{"compound": "HfTi₂S₂Se₄", "space_group": "P3m1", "method": "rev-vdW-DF2", "N(E) within ~0.2 eV of EF [states/eV per atom]": 0.211, "Hill-averaged shear modulus GH [GPa]": 25.68, "E_VRH [GPa]": 62.33, "c11 [GPa]": 117.8, "c12 [GPa]": 24.72, "c13 [GPa]": 11.29}